| Formula | Space group | Case | Functional | Remark | Result |
|---|---|---|---|---|---|
| reaction W((CH3)3CN)2(N(CH3)2)2(g) + 3 SiH2Cl2(g) → WSi2(s) + 2 CH3C(CH2)CH3(g) + 2 CH3NCH2(g) + SiCl2(g) + 4 HCl(g) + 2 NH3(g) | - | - | ωB97M-V with measured sublimation enthalpies and rev-vdW-DF2's formation energy of the solid | this method missed its lab check | ΔH_rxn(298 K) 5.05 eV |
| orthorhombic Sc-Pt-Ga compound ScPtGa | Pnma | (111)-oriented single crystal, current in the (111) plane at 90° to [11̄0], completely diffuse boundary scattering at the surfaces | r2SCAN + a Boltzmann size-effect model | not checked against measurements; its bulk resistivity comes from a calculation that missed its lab check | thin-film resistivity at 295 K and 5 nm thickness 62.9 μΩ·cm; thin-film resistivity at 295 K and 10 nm thickness 50.5 μΩ·cm; thin-film resistivity at 295 K and 20 nm thickness 44.3 μΩ·cm |
| an N dangling bond (backed by two Si and one Al) with added H near the interface of Si3N4 on the polar faces of Al0.25Ga0.75N | - | 1.1 Å into the amorphous Si3N4 from interface 1, the metal face, (0001), of Al0.25Ga0.75N against Si3N4 | r²SCAN | one site in one model; a lower structure may be missing; not checked against measurements | binding energy of H relative to an interstitial H 5.7 Å into the amorphous Si₃N₄, E_F at the Al₀.₂₅Ga₀.₇₅N midgap (positive = bound) 1.21 eV |
| gaseous MoCl2Br3 | - | name: tribromodichloromolybdenum | binary-encounter-Bethe (BEB) theory on G0W0 levels//ωB97X-D3(BJ) | not checked against measurements | maximum total electron ionization cross section σ_max 24.8 Å²; electron impact energy at maximum σ_ion 64 eV |
| surface reaction N₂H₄(ads) → 2 NH₂(ads) on Mo(321) with 2.4 preadsorbed Cp ligands per nm² | - | A = 1.67 nm² | harmonic transition-state theory on RPBE//rev-vdW-DF2 | the layer has a lower arrangement that the search missed | log10 k_fwd (s⁻¹) at 200 °C 9.5; log10 k_fwd (s⁻¹) at 300 °C 10.2; log10 k_fwd (s⁻¹) at 400 °C 10.7 |
| diamond(100)-(2×1), with one H on each dimer atom, after adsorbing 4.0 HF per nm² | - | 1.01 nm² cell | rev-vdW-DF2//r2SCAN+rVV10 | a rebuilt layer, which a real surface needn't reach; r2SCAN+rVV10 missed its lab check on level shifts | vacuum level offset between the modified and unmodified surfaces (modified minus unmodified), referenced to the bulk-like region of the slab 0.80 eV |
| amorphous oxide of In and Ga in the atomic ratio 1:2 | - | O atom (neighbours Ga at 1.86 Å (which has 5 O), Ga at 1.93 Å (5 O), In at 2.44 Å (6 O); 2.87 Å from the defect) at an O vacancy (charge +2; the missing O was bonded to 1 In and 2 Ga; nearest metals Ga at 2.1 Å, Ga at 2.4 Å, Ga at 2.8 Å, In at 3.2 Å and Ga at 3.4 Å) | HSE06 on r2SCAN geometries | such values missed their lab check; a learned potential made the glass; includes a lasting rearrangement of the glass | ¹⁷O quadrupole coupling constant (C_Q) 5.71 MHz; asymmetry η_Q of the quadrupole coupling tensor 0.39 |
| O interstitial near the amorphous HfO₂/amorphous InGaZnO₄ interface | - | 1.6 Å into the amorphous InGaZnO4 from interface 1, bonded to 1 In + 1 O + 1 Zn at charge 0, bonded to 1 Hf + 1 In + 1 Zn at charge -2, Fermi level at the VBM of amorphous InGaZnO4, against O2 molecules | r²SCAN | one site in one model; includes a wider rearrangement of the stack; not converged with the cell's size; not checked against measurements | formation energy, charge state -2 2.58 eV |
| thermal ALD of Mo₂N on Mo/N-terminated β-Mo₂N(001) from MoBr₄, then (CH₃)₃CNH₂ | - | doses: 10 Pa for 2 s then 100 Pa for 10 s, with 5 s purges | a mean-field microkinetic model on rev-vdW-DF2 (worse than guessing on published processes) | this model missed its lab check; the model lacks some of a nitride's states, so a lack of growth may be false; growth from the precursor alone may be false; no growth of Mo2N; that may be false, as this functional puts deposition too far uphill | net Mo gain per ALD cycle at a substrate temperature of 200 °C 0.00 atoms/nm²; net N gain per ALD cycle at a substrate temperature of 200 °C 0.00 atoms/nm²; net Mo gain per ALD cycle at a substrate temperature of 300 °C 0.035 atoms/nm²; net N gain per ALD cycle at a substrate temperature of 300 °C 0.00 atoms/nm² |
| 4-layer stack of BN in Ab Ca Ac Ca stacking | - | stacking listed bottom to top, anions in uppercase | rev-vdW-DF2 | not checked against measurements; this method probably binds layers somewhat too strongly | per-interface interlayer cohesive energy 21.06 meV/Å² |
| iridium thermal ALD on an Ir(111) substrate with [Ir(hfac)(CO)₂] as precursor and O₂ and NH₃ as first and second co-reactants | - | doses: 10 Pa for 2 s then 100 Pa for 10 s then 100 Pa for 10 s, with 5 s purges, hfac: hexafluoroacetylacetonate | a mean-field microkinetic model on rev-vdW-DF2 (worse than guessing on published processes) | this model missed its lab check; the model has no sink for the precursor's carbon, so any that stays limits growth; no sign that the precursor is stable; the precursor may go on decomposing, so the real window may end far lower; the film may be impure; near this end, the outcome rests on a by-product's vapour pressure, which is very unsure; near this end, etching may be this functional's error | high-temperature end of the ALD window for a scan from 50 to 400 °C 375 °C |
| non-crystalline In–Ga–Zn oxide with [In]:[Ga]:[Zn] = 2:3:1 | - | O atom (bonded to 2 Ga and 1 Zn; 2.65 Å from the defect) at an O vacancy (charge +2; the missing O was bonded to 1 In, 2 Ga and 1 Zn; nearest metals Zn at 2.2 Å, Ga at 2.3 Å, Ga at 2.3 Å, In at 2.5 Å and Ga at 3.3 Å) | LAK on r2SCAN geometries | such values missed their lab check; a learned potential made the glass; includes a lasting rearrangement of the glass | ¹⁷O quadrupole coupling constant (C_Q) 4.81 MHz |
| additional rhenium atom in the amorphous Ni₅₀Ta₅₀ matrix | - | starting positions at the largest voids, after relaxation, mean over sites | RPBE on r2SCAN geometries | not checked against measurements; a learned potential made the glass | heat of solution relative to bulk Re 0.50 eV; solution energy at the easiest hop's saddle against bulk Re 1.78 eV |
| polar o-phase (Pca21) Hf₀.₅Zr₀.₅O₂(001) with RuAl(110) top and bottom contacts shorted together | - | 8 cation planes thick, ordered alloy, CsCl-type RuAl strained to fit the film, abrupt single-domain model, polarization counted from cubic fluorite, with 1/2 O added for each outermost cation at its top interface | TASK on r2SCAN+rVV10 geometries | not checked against measurements | Φ_Bn(P↑) − Φ_Bn(P↓), averaged over both interfaces -0.09 eV |
| bare Ge(100), with buckled dimers (p(2×2)) | - | C atom (bonded to 3 H and C; one of 4 alike) of intact adsorbed SiH3(NiPr2), coverage 0.78 per nm² | HSE06 ΔSCF on r2SCAN+rVV10 geometries | not checked against measurements | C 1s core-level shift with respect to C bound to 3 H and another C in gaseous SiH₃(NiPr₂) -0.24 eV |
| bare surface of noncrystalline InGaZnO₄ | - | etch step *GaF + HF(g) → *GaF-F + H (on 1 O), where F is shared with In (HF splitting its H-F bond; once the site has reacted with 1 HF), at a site with one Ga that starts bonded to O at 1.87, O at 1.89, O at 1.90, O at 1.94 and F at 2.20 Å, 1.16 nm² cell | HSE06-D3(BJ)//r2SCAN+rVV10 | not checked against measurements; one patch of a glass that a learned potential made; the product is barely a minimum; the reference surface relaxed to a lower form | reaction energy from separated reactants to product -0.89 eV |
| amorphous oxide of In and Ga in the atomic ratio 2:1 | - | O atom (neighbours Ga at 1.85 Å (which has 4 O), In at 2.24 Å (5 O), In at 2.34 Å (5 O), In at 2.54 Å (6 O); 2.3 Å from the defect) at an O vacancy holding one H (charge +1; as H on metal; the missing O was bonded to 2 In and 2 Ga; nearest metals Ga at 1.8 Å, In at 2.2 Å, Ga at 2.3 Å, In at 2.4 Å and Ga at 3.4 Å) | r²SCAN | not checked against measurements; a learned potential made the glass; the structure isn't a minimum in HSE06; without the cell's charged background, about 0.2 eV higher per unit of positive charge; with the core hole its sign may differ | initial-state O 1s binding energy relative to the average for oxygen in the defect-free film 0.47 eV; initial-state O 1s core-level binding energy shift relative to the same atom in the defect-free structure 0.81 eV |
| wurtzite GaN | - | hydrogen–lithium defect pair (Hᵢ–Li_Ga), charge 0, spin 1/2, about Cs symmetry, nucleus: N with 3 Ga at 1.94 to 1.98 Å and 1 Li at 2.12 Å, with the most spin | r2SCAN on HSE06 geometries | - | C_Q(¹⁴N) 3.02 MHz; ∫(ρ↑ − ρ↓) dV over the atom's Voronoi cell 0.613 electrons |
| gaseous W(CO)4(NMe3)⁺ | - | rearranged, cation of: tetracarbonyl(trimethylamine)tungsten | ωB97M-V//ωB97X-D3(BJ) | - | GS spin multiplicity 2 |
| encounter complex for gas-phase conversion of TiH₂Cl₂ and AlH₃ into TiH₃Cl and AlH₂Cl by ligand exchange | - | spin singlet | ωB97X-D3(BJ) | - | Ti–Cl distance (bond broken in the reaction) 2.17 Å; Ti-Cl Mayer bond order (bond broken by the reaction) 1.17; Al–H distance (bond broken in the reaction) 1.74 Å; Al-H Mayer bond order (bond broken by the reaction) 0.42; r(Ti–H) for the bond made in the reaction 1.78 Å; Ti–H Mayer BO (bond made in the reaction) 0.52 |
| α-quartz O₂Si | - | gallium–arsenic defect pair (Ga_Si–As_Si), charge -1, spin 1/2, about C1 symmetry, nucleus: O with 1 As at 1.69 Å and 1 Ga at 1.82 Å, 1.69 Å from the atom with the most spin | HSE | this charge is never the stable one | PAW-sphere p spin population of the atom 0.024 electrons |
| non-crystalline In–Ga–Zn oxide with [In]:[Ga]:[Zn] = 3:1:1 | - | metal atom (of those within 4 Å) whose 1s level changes most at an O vacancy (charge +2) | LAK ΔSCF on r2SCAN geometries | not checked against measurements; a learned potential made the glass; without the cell's charged background, about 0.2 eV higher per unit of positive charge; some sites aren't minima in HSE06; some sites include a lasting rearrangement of the glass | site-averaged In 3d CLS (23 In sites, site BE minus mean In BE in the defect-free film) 0.49 eV; lowest In 3d binding energy shift among 23 In sites with respect to the In average in the defect-free film 0.04 eV; E_b(In 3d, highest of 23 In sites) − E_b(In 3d, defect-free film mean) 0.97 eV; In 3d ⟨ΔE_b⟩ over the 8 sites with bonds to 4 O (zero at the mean In binding energy of the film without defects) 0.70 eV; In 3d ⟨ΔE_b⟩ over the 14 sites with bonds to 5 O (zero at the mean In binding energy of the film without defects) 0.34 eV |
| aqueous-phase rupture of the Si–O linkage by H₃PO₄ in zirconium silicate modeled as the cluster SiF₃-OZr(OH)₃ | - | microsolvated by 3 extra waters, 1 mol/L etchant, associative route | r2SCAN-D4/SMD//B3LYP-D4 | this method missed its lab check; rough, as its top isn't a saddle; the metal has fewer neighbors than in many solids, so may react far more easily than its film; the metal may hold too few waters; forms with a further bridge, which can be much lower, were left out | largest free energy barrier at 25 °C measured from the reactants or any preceding minimum 57.1 kJ/mol; log10 of the Eyring rate constant per bond (s⁻¹) at 25 °C and 1 M etchant 2.8 |
| hydroxylated (001) face of anatase-phase TiO₂ bearing 4.7 terminal OH groups per square nanometer | - | N atom (in C4H13N2Si; bonded to 2 C and Si; accepting an H bond from O) of the adsorbed product of the step O-H* + SiH(NMe2)3 → O-SiH(NMe2)2* + HNMe2, 0.78 nm⁻² coverage | PBEsol ΔSCF on r2SCAN+rVV10 geometries | its lab check passed, but had no case like this; the real surface's full reconstruction is left out; the product may have lower forms | BE(N 1s) relative to E_vac of the surface prior to adsorption (single-line experimental calibration) 404.50 eV |
| amorphous oxide of In and Ga in the atomic ratio 1:1 | - | In atom (bonded to 5 O; to 6 O without the defect; 3.68 Å from the defect) at an O vacancy with one H 3.7 Å away (charge -1; as H on metal; the missing O was bonded to 1 In and 2 Ga; the metals nearest to the vacant site are In at 1.5 Å, In at 2.0 Å, In at 2.4 Å, In at 3.3 Å and Ga at 3.3 Å) | HSE06 on r2SCAN geometries | such values missed their lab check, which had only other elements; a learned potential made the glass; it may ionize in a larger cell; metals trap two of the electrons, and in HSE06 such forms are almost never as stable as charge +1 | C_Q (e²qQ/h) of ¹¹⁵In 287 MHz |
| hydroxylated hexagonal La2O3(0001), with 10.0 OH per nm² | - | band of the O-H stretch of weakly hydrogen-bonded OH bonded to Hf and two La (one mode per cell) at the reacting site after the step O-H* + HfCl4 → O-HfCl3* + HCl, 1.2 nm² cell | rev-vdW-DF2 | one of several forms of this termination; the product may have lower forms | d_avg of the bonds involved in the stretching mode 0.980 Å |
| non-crystalline In–Ga–Zn oxide with [In]:[Ga]:[Zn] = 1:2:1 | - | Ga atom (bonded to 4 O; 3.21 Å from the defect) at an O vacancy (charge +2; the missing O was bonded to 1 In, 1 Ga and 1 Zn; nearest metals Zn at 2.5 Å, In at 2.8 Å, Ga at 2.9 Å, Ga at 3.2 Å and Zn at 3.3 Å) | r²SCAN | not checked against measurements; a learned potential made the glass; without the cell's charged background, about 0.2 eV higher per unit of positive charge; with the core hole its sign may differ | initial-state Ga 1s binding energy relative to the average for gallium in the defect-free film 0.57 eV; initial-state Ga 1s core-level binding energy shift relative to the same atom in the defect-free structure 0.17 eV |
| sinoite (N₂OSi₂) | - | aluminum–aluminum defect pair (Al_Si–Al_Si), charge state +1, total spin 3/2, approximate point group C1 | DD-PBE0 on HSE06 geometries | - | total spin population on the Al atoms 0.00 electrons; total spin population on the N atoms 2.82 electrons; total spin population on the O atoms 0.19 electrons; total spin population on the Si atoms -0.01 electrons |
| zircon-type O₄SiZr | - | nitrogen–fluorine defect pair (N_O–F_O), charge -1, spin 1/2, about Cs symmetry, nucleus: O with 1 Si at 1.61 Å and 2 Zr at 2.19 to 2.21 Å, 2.21 Å from the atom with the most spin, mean of 2 alike | DD-PBE0 on HSE06 geometries | this charge is never the stable one | Fermi contact hyperfine coupling a_iso of ¹⁷O 5.71 MHz; ¹⁷O dipolar hyperfine coupling T (A∥ = a_iso + 2T) -1.95 MHz; ∫(ρ↑ − ρ↓) dV over the atom's Voronoi cell 0.042 electrons |
| amorphous In-Zn oxide (In:Zn = 2:1) | - | O atom (bonded to 2 In and 2 Zn; 3.39 Å from the defect) at two interstitial H from a split H2 (charge 0; as one H on metal and a hydroxyl; the metals nearest to either H are Zn at 1.6 Å, Zn at 2.4 Å, In at 2.5 Å, Zn at 2.6 Å and In at 2.7 Å) | r²SCAN | such values missed their lab check; a learned potential made the glass | ¹⁷O quadrupole coupling constant (C_Q) -1.81 MHz; asymmetry η_Q of the quadrupole coupling tensor 0.47 |
| bare Pd(111) | - | surface Pd atom (bonded to H and 9 Pd; level with the adsorbate-free surface's top heavy atom; one of 3 alike) beside the adsorbed product of the step SiH4 → SiH3* + H*, coverage 0.95 per nm² | r2SCAN+rVV10 | the product may have lower forms | length of the Pd–H bond 1.80 Å; shortest Pd–Pd bond length 2.70 Å; maximum bond distance r_max(Pd–Pd) 2.82 Å |
| amorphous oxide of Ga and Zn in the atomic ratio 1:2 | - | Zn atom (bonded to 4 O; to 5 O without the defect; 4.00 Å from the defect) at an O vacancy (charge 0; the missing O was bonded to 4 Zn; nearest metals Zn at 1.5 Å, Zn at 1.6 Å, Zn at 1.9 Å, Zn at 2.2 Å and Zn at 3.1 Å) | r²SCAN | not checked against measurements; a learned potential made the glass; with the core hole its sign may differ | initial-state Zn 1s binding energy relative to the average for zinc in the defect-free film -0.05 eV; initial-state Zn 1s core-level binding energy shift relative to the same atom in the defect-free structure 0.04 eV |